Calculated properties

Calculations on Ni2InGa2 [P-3m1] with r2SCAN yield a density of 8.29 g/cm³, an energy above competing phases of 10 meV/atom, a cohesive energy of 3.83 eV/atom and a states at Fermi level of 0.27 per eV per atom.
Calculations on Hf₆SiBr₁₂ [R3̄] with r2SCAN+rVV10 yield a density of 6.80 g/cm³ and a cohesive energy of 4.59 eV/atom.
With r2SCAN, we obtain for RhIrB₂ [P6̄m2] a density of 12.77 g/cm³, an energy above competing phases of 6 meV/atom, a cohesive energy of 6.55 eV/atom and a states at Fermi level of 0.13 per eV per atom.
With r2SCAN, we obtain for LaIr₃B₂ [P6/mmm] a density of 14.68 g/cm³, an energy above competing phases of 41 meV/atom, a cohesive energy of 6.97 eV/atom and a states at Fermi level of 0.33 per eV per atom.
Calculations on CrGa₄ [Im3̄m] with r2SCAN yield a density of 6.26 g/cm³, an energy above competing phases of -54 meV/atom, a cohesive energy of 3.07 eV/atom and a states at Fermi level of 0.08 per eV per atom.
With r2SCAN, we obtain for ScZrV₂Si₂ [P4mm] a density of 4.94 g/cm³, an energy above competing phases of 19 meV/atom, a cohesive energy of 5.46 eV/atom and a states at Fermi level of 0.78 per eV per atom.
Calculations on AlTe₂ [R3̄m] with r2SCAN+rVV10 yield a density of 4.83 g/cm³, an energy above competing phases of 175 meV/atom, a cohesive energy of 3.19 eV/atom and a states at Fermi level of 0.37 per eV per atom.
In the lab, TlCdCl3 (phase not stated) shows a density of 5.31 g/cm³. Calculations on TlCdCl₃ [Pnma] with r2SCAN+rVV10 yield a density of 5.46 g/cm³, an energy above competing phases of -30 meV/atom and a cohesive energy of 2.90 eV/atom.